Simulation summary

MgAl2O4 spinel in Fd-3m, no. 227 / HSEsol / C33: 291 GPa / C44: 156 GPa / C66: 156 GPa [experiment: C44 = 157.58 GPa (spinel, single crystal, 298 K)]
zinc-blende InAs / BEEF-vdW / C33: 66.4 GPa / C44: 32.1 GPa / C66: 32.1 GPa [experiment: C44 = 39.5 GPa (single crystal, 293 K, ultrasonic)]
CaB6 in Pm-3m, no. 221 / r2SCAN meta-GGA / C33: 454 GPa / C44: 46.1 GPa / C66: 46.1 GPa
rock-salt BaO in Fm-3m, no. 225 / revTPSS / C33: 129 GPa / C44: 32.6 GPa / C66: 32.6 GPa [experiment: C44 = 34.4 GPa (rocksalt)]
hcp Tb in P63/mmc / DFT-LDA / C33: 85.7 GPa / C44: 20.9 GPa / C66: 27.2 GPa [experiment: C33 = 74.39 GPa (α, close-packed hexagonal, single crystal, 300 K), C44 = 21.75 GPa (α, close-packed hexagonal, single crystal, 300 K)]
rock-salt LiF / HSE06+D3 / C33: 153 GPa / C44: 71.1 GPa / C66: 71.1 GPa [experiment: C44 = 62.8 GPa (cubic, single crystal, 298 K)]
half-Heusler HfCoSb in F-43m / DFT-LDA / C33: 317 GPa / C44: 82.6 GPa / C66: 82.6 GPa
orthorhombic SmAlO3 / optB86b-vdW / C33: 382 GPa / C44: 141 GPa / C66: 143 GPa
orthorhombic perovskite LaGaO3 / r2SCAN+D4 / C33: 340 GPa / C44: 106 GPa / C66: 95.9 GPa
theta-CuAl2 in I4/mcm, no. 140 / r2SCAN+D3 / C33: 218 GPa / C44: 31.1 GPa / C66: 50.6 GPa
natalyite (NaVSi2O6) / vdW-DF2 / C33: 260 GPa / C44: 62.3 GPa / C66: 88.2 GPa
CaZn2 in Imma, no. 74 / r2SCAN+D3 / C33: 78.0 GPa / C44: 25.1 GPa / C66: 19.3 GPa